formula	space group	functional	result
HgCu18Sr17P18	P-3m1	HSE06 hybrid DFT	heat of formation -0.86 eV/atom
ordered Hf0.25Zr0.75O2	I-42m	r2SCAN meta-GGA	bulk elastic modulus 190 GPa
DyAsTe	Pnma	the study of doping limits (r²SCAN+rVV10, against HSE06's band edges)	n-type dopability limit below the conduction-band minimum (CBM) -0.43 eV; E_F − E_V at the p-type doping limit -0.63 eV
Nb3N2	R-3c	r²SCAN+rVV10	volume 12.4 Å3/atom